DFT results

formula  symmetry  system  method  remark  result
BMn₂  I4/mcm  -  r2SCAN  -  electronic DOS in a window of about ±0.4 eV centered on the Fermi energy 0.920 states/eV per atom
La₄Zn  I4/mmm  -  vdW-DF3-opt1  -  electronic DOS in a window of about ±0.4 eV centered on the Fermi energy 1.295 states/eV per atom
Ca₂Cl₃O₂  C2/m  -  r2SCAN  -  electronic DOS in a window of about ±0.4 eV centered on the Fermi energy 0.391 states/eV per atom
GeLa₃S₂  Immm  -  BEEF-vdW  -  electronic DOS in a window of about ±0.4 eV centered on the Fermi energy 0.431 states/eV per atom
AgAu₂MnS₄  I-42m  -  PBEsol  -  electronic DOS in a window of about ±0.4 eV centered on the Fermi energy 0.481 states/eV per atom; spin polarization near the Fermi level 45.70 %; highest zone-center phonon frequency of the computed cell 394.8 cm^-1; maximum site-projected spin moment 2.021 Bohr magnetons
YTi2Ir2  Fmmm  -  WC  -  electronic DOS in a window of about ±0.4 eV centered on the Fermi energy 0.892 states/eV per atom
AgPS  Pnma  1.5 GPa  PBEsol  -  electronic DOS in a window of about ±0.4 eV centered on the Fermi energy 0.069 states/eV per atom
C₆Si₃Ta₂Ti  P3m1  +1.2% shear deformation between [0001] and [11-20]  LDA  -  electronic DOS in a window of about ±0.4 eV centered on the Fermi energy 0.317 states/eV per atom
GaInMo₂O₈  Imm2  -  r2SCAN  -  electronic DOS in a window of about ±0.4 eV centered on the Fermi energy 0.238 states/eV per atom; spin polarization near the Fermi level 79.15 %; maximum site-projected spin moment 0.896 Bohr magnetons
GeP₂  Pa-3  16 GPa  HSE06  -  electronic DOS in a window of about ±0.4 eV centered on the Fermi energy 0.131 states/eV per atom
C₂TaTi₃  P-3m1  -  PBEsol  -  electronic DOS in a window of about ±0.4 eV centered on the Fermi energy 0.806 states/eV per atom; highest zone-center phonon frequency of the computed cell 719.0 cm^-1; alloy formation enthalpy from the P-3m1 parent compounds Ti₂C and Ta₂C 8.987 meV/atom
CMo₃P₂  R32  -  LDA  -  electronic DOS in a window of about ±0.4 eV centered on the Fermi energy 0.423 states/eV per atom; alloy formation enthalpy from the P-6m2 parent compounds MoP and MoC 183.3 meV/atom
Mg₃Pd₆TiZr₂  Immm  -  PBEsol  -  electronic DOS in a window of about ±0.4 eV centered on the Fermi energy 0.716 states/eV per atom; highest zone-center phonon frequency of the computed cell 289.4 cm^-1; alloy formation enthalpy from the Fm-3m parent compounds MgZrPd₂ and MgTiPd₂ 1.866 meV/atom
C₆NbTa₄Ti  P3m1  -  HSE12s  -  electronic DOS in a window of about ±0.4 eV centered on the Fermi energy 0.261 states/eV per atom
Ir3NiSi2  P-4m2  -  LDA  -  electronic DOS in a window of about ±0.4 eV centered on the Fermi energy 0.606 states/eV per atom
Rh₉Ta₂Zr  P-3m1  uniaxial [11-20] strain of +2%, laterally clamped  LDA  -  electronic DOS in a window of about ±0.4 eV centered on the Fermi energy 0.746 states/eV per atom
N₆Ta₃TiV₂  R32  -  HSE03  -  electronic DOS in a window of about ±0.4 eV centered on the Fermi energy 0.273 states/eV per atom
Al₄Sc₃Sn₄Y  Cm  -  rev-vdW-DF2  -  electronic DOS in a window of about ±0.4 eV centered on the Fermi energy 0.425 states/eV per atom
As₂Fe₂O₇  C2/m  -  PBEsol  -  electronic DOS in a window of about ±0.4 eV centered on the Fermi energy 0.489 states/eV per atom; spin polarization near the Fermi level -96.53 %; GH 34.72 GPa; aggregate Young's modulus Y (VRH) 95.85 GPa; maximum site-projected spin moment 3.529 Bohr magnetons; isotropic Poisson ratio (VRH) 0.380
BiSe₂  Ibam  -  PBEsol  -  electronic DOS in a window of about ±0.4 eV centered on the Fermi energy 0.273 states/eV per atom
Y6Al2CrN3  C2/m  -  HSEsol  not the ground state  electronic DOS in a window of about ±0.4 eV centered on the Fermi energy 0.432 states/eV per atom; spin polarization near the Fermi level 5.06 %; maximum site-projected spin moment 4.550 Bohr magnetons
CHf₃Zr₃  P1  -  r2SCAN  -  electronic DOS in a window of about ±0.4 eV centered on the Fermi energy 0.796 states/eV per atom; highest zone-center phonon frequency of the computed cell 556.0 cm^-1; alloy formation enthalpy from the P-31m parent compounds Hf₆C and Zr₆C 2.445 meV/atom
AuCuPdSn  P-1  -  HSE06  -  electronic DOS in a window of about ±0.4 eV centered on the Fermi energy 0.306 states/eV per atom
WF5  C2/c  -1.2% biaxial strain in the (001) plane  rVV10  -  electronic DOS in a window of about ±0.4 eV centered on the Fermi energy 0.595 states/eV per atom; strain energy Es 0.511 meV/atom; mean in-plane stress (negative in compression) -0.503 GPa